Calculated properties

wurtzite aluminum nitride [P63mc], Hf(Al)–S(N) center, charge 0, spin 1, about C3v symmetry, nucleus: N with 4 Al at 1.93 to 1.96 Å and 1 Hf at 2.45 Å, 2.45 Å from the atom with the most spin by DD-PBE0 on HSE06 geometries => isotropic hyperfine parameter A_iso of ¹⁴N -1.35 MHz, nitrogen-14 anisotropic hyperfine parameter (A∥ − a)/2 -0.56 MHz, ¹⁴N quadrupole coupling constant e²qQ/h 0.50 MHz, net spin within the atom's Voronoi cell 0.057 electrons